interstitial H in amorphous InGaZnO4 (charge +1, as a hydroxyl whose O is bonded to Ga at 2.02 Å, In at 2.23 Å, In at 2.48 Å, with the next O 1.8 Å from H) was studied in r2SCAN (remark: a learned potential made the glass; this method's wavenumbers just missed their lab check), where its harmonic O-H stretch wavenumber equals 3417 cm-1, its O-H bond length equals 0.981 Å and its Bader charge of H equals 0.59 e.

Within r2SCAN, H_i defect in amorphous In-Ga-Zn oxide, cation ratio In:Ga:Zn = 10:1:1 (charge +1, H bonded to an O whose In neighbours lie at 2.18 and 2.19 Å, next O at 1.83 Å from the H) (remark: a learned potential made the glass; this method's wavenumbers just missed their lab check) is found to have a harmonic O-H stretch wavenumber of 3386 cm-1, a O-H bond length of 0.983 Å and a Bader charge of H of 0.60 e.